Compound	Space group	System	Theory	Remark	Result
monoclinic Ca5MgS6	C2/m	-	HSE06	doubtful	effective mass of electrons 0.41 m_e
tetragonal Mg4Sc3Ag	P4/mmm	-	HSE06	-	calculated bandgap 0.0 eV
trigonal RbLiPbCl6	P312	neutral Kr at an interstitial site (Kr_i), periodic cell with 27 atoms	r2SCAN	-	maximum host-atom displacement 0.477 Å
cubic MgO (magnesium oxide)	Fm-3m	Nb-on-Mg substitution (Nb_Mg), 12.5% Nb substitution	PBEsol+DMFT	-	maximum dynamically screened moment of a d shell in the paramagnetic state 2.773 μ_B; largest instantaneous d-shell moment m_inst 2.898 μ_B
rhombohedral VMo2C2 (11-20) surface	R-3m	film thickness 5.9 Å	r2SCAN+SOC	-	work function Φ 4.1 eV
Bi3SbS6	-	(110) film, thickness t ≈ 8 Å (ordered-cell indices)	mTASK	-	E_vac − E_VBM 5.1 eV
cubic Fe3Al (triiron aluminide)	Fm-3m	neutral Al-on-Fe antisite defect (Al_Fe) (next to 8 Fe), periodic cell with 32 atoms	HSE06	-	net spin magnetisation per cell 61.5 μ_B; largest atomic spin magnetic moment 2.970 μ_B
orthorhombic KAgCO3 (potassium silver carbonate)	Ibca	N-on-O substitution (N_O) (4-fold site), 1 out of 12	DD-r2SCANH	-	calculated widest band gap in the vicinity of the Fermi level 4.406 eV; calculated highest occupied to lowest unoccupied eigenvalue gap 4.406 eV; net spin magnetisation per cell 1 μ_B; largest atomic spin magnetic moment 0.612 μ_B
rhombohedral Cd2Zn2S3Se (11-20) surface	R3m	film thickness 8.0 Å	HSE06	-	calculated bandgap 2.8 eV
orthorhombic Y2Ge3 (001) surface	Immm	film thickness 4.2 Å	r2SCAN+SOC	-	surface energy σ 1.8 J/m^2
cubic Ti3Sn	Pm-3m	Ga-on-Ti substitution (Ga_Ti), 1 out of 24	optB88-vdW	doubtful: it includes the strain energy of another functional's geometry	substitution energy -0.3 eV
CsBeF3	P212121	(100) surface, 4.8 Å film	r2SCAN	-	E_vac − E_CBM 0.3 eV